Computed values

According to r²SCAN, monoclinic Cu₂HfTe₃ (copper hafnium telluride) (C2/m, No. 12) has a mean Bader charge (Cu) of 0.12 e, a mean Bader charge (Hf) of 1.77 e and a mean Bader charge (Te) of -0.67 e.
According to r²SCAN, ZrAu5 (P-62m) has a states at the Fermi level of 0.64 per eV per atom.
At the r²SCAN level, La2ZrCo (Pnma) shows a formation energy of 0.07 eV/atom.
At the r2SCAN+U level, monoclinic Ba₃Cu₂RuO₉ (barium copper ruthenium oxide) (C2/m, No. 12) shows a largest spin moment within a sphere of 0.68 μB.